Formula	Symmetry	System	Method	Remark	ΔEf [eV]
indium gallium aluminum nitride (In5GaAlN7)	R3m	neutral antisite Al on the In sublattice (site 3 of 5), relative to the pure elements, supercell of 42 atoms	LDA	doubtful: it includes the strain energy of another functional's geometry	-2.5
ThTc2Si2	I4/mmm	neutral Tc vacancy, under +1.6% of biaxial strain in the (001) plane (on the ordered crystal's own axes), 25-atom cell, from the pure elements	AM05	doubtful: it includes the strain energy of another functional's geometry	1.9
AlB2-type TiB2	P6/mmm	neutral interstitial C, 24-atom simulation cell, B-rich chemical potentials	r²SCAN	-	6.3
indium gallium aluminum nitride (In2Ga3AlN6)	Cm	neutral native Al interstitial, relative to the pure elements, supercell of 36 atoms	optB88-vdW	doubtful: it includes the strain energy of another functional's geometry	5.1
Nb6CN2	P-3m1	neutral N vacancy, relative to the pure elements, supercell of 36 atoms	MACE-MPA-0 (machine-learned potential)	-	2.6
TaSiC2	P3m1	neutral C-on-Si antisite (site 1 of 2), under +1.5% of biaxial strain in the (0001) plane (on the ordered crystal's own axes), 32-atom cell, from the pure elements	PBE	-	5.0
titanium vanadium aluminum carbide (TiV3Al2C2)	P3m1	neutral antisite Al on the Ti sublattice, relative to the pure elements, supercell of 32 atoms	revPBE	doubtful: it includes the strain energy of another functional's geometry	1.6
Al	Fm-3m	neutral C interstitial, 27-atom cell, from the pure elements	PBEsol	doubtful	1.4
Ga3AlN4	P3m1	neutral Al vacancy, 32-atom cell, from the pure elements	SevenNet-l3i5+D3(BJ) (machine-learned potential)	-	9.2
LaCuGa3	I4mm	neutral Ga vacancy (5-fold site), 25-atom cell, from the pure elements	optB88-vdW	doubtful: it includes the strain energy of another functional's geometry	1.6
KAuS	Cmcm	neutral Au interstitial, 24-atom cell, from the pure elements	revPBE+D3(BJ)	doubtful: it includes the strain energy of another functional's geometry	2.7
B20 CoSi	P213	neutral B interstitial, 32-atom cell, Si-rich	r²SCAN	-	3.4
lithium tantalum niobium oxide (Li2TaNbO6)	R3	neutral Li vacancy (site 2 of 2), relative to the pure elements, supercell of 40 atoms	BLYP	doubtful: it includes the strain energy of another functional's geometry	5.2
nickel platinum fluoride (NiPtF6)	R-3	neutral Ni vacancy, relative to the pure elements, supercell of 32 atoms	WC	doubtful: it includes the strain energy of another functional's geometry	4.2
strontium calcium ruthenium oxide (SrCaRu2O6)	Amm2	neutral O vacancy (site 4 of 4), relative to the pure elements, supercell of 30 atoms	PBEsol	-	3.6
cadmium zinc oxide (CdZnO2)	P3m1	neutral Zn vacancy (site 3 of 3), relative to the pure elements, supercell of 36 atoms	MACE-MPA-0 (machine-learned potential)	-	4.7